Simulation summary

At the RPBE at r²SCAN's lattice level, H_i-V_Si in diamond cubic silicon (space group #227) (charge -1, C3v symmetry, local vibrational mode: the highest of 2, mainly a stretch of Si-H) (remark: the ground state's spin is unsure) shows a harmonic wavenumber (64-site cell, one k-point) of 2015 cm-1.
At the r²SCAN+rVV10 level, the band of the antisymmetric Si-H stretch of SiH3 bonded to Si (one mode per cell) at the reacting site after the step Si2H6(g) → Si2H5* + H* (at neighbouring atoms of two dimers in one row (bare Ge and bare Ge)) on clean Ge(001)-2×1 (2.6 nm² cell) (remark: the product may have lower forms) shows a harmonic wavenumber of 2218 cm-1, an anharmonic wavenumber (Morse estimate) of 2142 cm-1 and a harmonic wavenumber with D in place of H of 1601 cm-1.
According to DFT-PBEsol, the band of the bend of OH bonded to two Zr (the lower in wavenumber of 2 such; one mode per cell) at the reacting site before the step O-H* + MoO2Cl2 → O-MoO2Cl* + HCl on hydroxylated monoclinic ZrO2(-111) (bridging OH density 4.5 nm⁻²) (1.3 nm² supercell) (remark: such values missed their lab check in r2SCAN+rVV10) has a harmonic wavenumber of 704 cm-1.
According to ωB97X-D3(BJ), gaseous Rh(O)H2 (name: dihydridooxorhodium) has a harmonic wavenumber (mode 1 of 6 in ascending order) of 462 cm-1, a harmonic wavenumber (mode 2 of 6 in ascending order) of 568 cm-1, a harmonic wavenumber (mode 3 of 6 in ascending order) of 719 cm-1, a harmonic wavenumber (mode 4 of 6 in ascending order) of 922 cm-1, a harmonic wavenumber (mode 5 of 6 in ascending order) of 2196 cm-1 and a harmonic wavenumber (mode 6 of 6 in ascending order) of 2239 cm-1.
At the DFT (r2SCAN) level, H_i-Ti_Si in beta-silicon nitride (charge 0, Cs symmetry, local vibrational mode: the 3rd highest of 3, mostly of atoms other than the defect's H, in a phonon gap) (remark: its lab check passed, but had no case like this) shows a harmonic wavenumber of 789 cm-1 and a harmonic wavenumber (¹⁵N in place of ¹⁴N at an N 1.03 Å from the defect's H) of 776 cm-1.
According to r²SCAN+rVV10, the band of the O-H stretch of hydrogen-bonded OH bonded to Si (mixed with the N-H stretch of hydrogen-bonded NH bonded to two Si; the lower in wavenumber of 2 such; one mode per cell) on amorphous Si2N2O with 1.7 NH2, 3.4 OH and 3.4 NH per nm² (1.2 nm² cell) (remark: such values missed their lab check in r2SCAN+rVV10; one small patch, and a learned potential made the glass) has a harmonic wavenumber of 3576 cm-1 and a harmonic wavenumber with D in place of H of 2604 cm-1.
According to rev-vdW-DF2, the band of the symmetric C-H stretch of CH3 bonded to C (one mode per cell) at the reacting site after the step O-H* + Si(nPr)Cl3 → O-Si(nPr)Cl2* + HCl on amorphous SiO2 with 4.1 OH per nm² (1.5 nm² cell) (remark: such values missed their lab check in r2SCAN+rVV10; one small patch, and a learned potential made the glass; the product may have lower forms) has a harmonic wavenumber of 2941 cm-1.
According to r²SCAN+rVV10, a gain peak (mostly the Ge-H stretch of GeH3 bonded to Si) in the infrared difference spectrum (after less before, reacting groups only, field normal to the surface, 20 cm-1 line width) of the step GeH4(g) → GeH3* + H* (at the two atoms of one dimer (bare Si and bare Si)) on clean Si0.75Ge0.25(001)-2×1 (2.4 nm² cell) (remark: the product may have lower forms) has a harmonic wavenumber of 2134 cm-1.
According to ωB97X-D3(BJ), gaseous COF2⁻ (doublet, anion of: carbonyl fluoride) has a harmonic wavenumber (mode 1 of 6 in ascending order) of 435 cm-1, a harmonic wavenumber (mode 2 of 6 in ascending order) of 458 cm-1, a harmonic wavenumber (mode 3 of 6 in ascending order) of 636 cm-1, a harmonic wavenumber (mode 4 of 6 in ascending order) of 789 cm-1, a harmonic wavenumber (mode 5 of 6 in ascending order) of 818 cm-1 and a harmonic wavenumber (mode 6 of 6 in ascending order) of 1597 cm-1.
According to r²SCAN+rVV10, the band of the rock of CH3 bonded to N (the 3rd highest in wavenumber of 3 such; 2 modes per cell) at the reacting site before the step NMe2* + H* → HNMe2 (earlier: HNMe2 dissociates at a bond to H) on bare Ru(0001) (1.0 nm² cell) (remark: such values missed their lab check in r2SCAN+rVV10) has a harmonic wavenumber (intensity-weighted mean) of 1049 cm-1 and a harmonic wavenumber with D in place of H of 816 cm-1.
At the ωB97X-D3(BJ) level, gaseous Zr(NH2)⁻ (triplet, anion of: amidozirconium) shows a harmonic wavenumber (mode 1 of 6 in ascending order) of 227 cm-1, a harmonic wavenumber (mode 2 of 6 in ascending order) of 410 cm-1, a harmonic wavenumber (mode 3 of 6 in ascending order) of 527 cm-1, a harmonic wavenumber (mode 4 of 6 in ascending order) of 1539 cm-1, a harmonic wavenumber (mode 5 of 6 in ascending order) of 3485 cm-1 and a harmonic wavenumber (mode 6 of 6 in ascending order) of 3571 cm-1.
At the DFT (r2SCAN) level, Si_In-P_In in zinc-blende indium phosphide (space group #216) (charge +1, Cs symmetry, local vibrational mode: the 2nd highest of 10 found about its light atoms) (remark: the defect has a further local mode, which wasn't calculated; further local modes may be missing) shows a harmonic wavenumber of 417 cm-1, a harmonic wavenumber (64-site cell, one k-point) of 418 cm-1 and a harmonic wavenumber (³⁰Si in place of ²⁸Si at the defect's Si) of 410 cm-1.